First-principles data

Task: estimate the r2SCAN meta-GGA result for TaNb2Co3 (P4/mmm) (spins ferromagnetic) (remark: doubtful: it includes the strain energy of another functional's geometry).
Answer: formation energy from the elements -0.14 eV/atom

Task: estimate the GGA-PBE result for TaTiSi$_{4}$ (Amm2) (remark: doubtful: it includes the strain energy of another functional's geometry).
Answer: formation energy from the elements -0.40 eV/atom

Q: What does DFT-LDA give for AlYSe$_{3}$ (P6$_{3}$/mmc) (remark: doubtful: it includes the strain energy of another functional's geometry)?
A: The formation energy from the elements is -1.27 eV/atom.

Q: What does PBE+U give for NiFeGeO$_{4}$ (Pnma)?
A: The formation energy from the elements is -1.74 eV/atom.

Task: estimate the r2SCAN meta-GGA result for stannite-type ZnCu$_{2}$SiTe$_{4}$.
Answer: formation energy from the elements -0.23 eV/atom

Q: What does GGA-PBE give for Cd$_{2}$SSe (R-3m)?
A: The formation energy from the elements is -0.49 eV/atom.

Q: What does SevenNet-l3i5 (machine-learned potential) give for PdFeB$_{2}$ (Pmc2$_{1}$) (remark: doubtful: it relaxed to a cell whose proportions differ from the given one's by over 8%)?
A: The formation energy from the elements is -0.15 eV/atom.

Q: What does r2SCAN+D3(BJ) give for HgZnSe2 (P3m1) (remark: doubtful: it includes the strain energy of another functional's geometry)?
A: The formation energy from the elements is -0.51 eV/atom.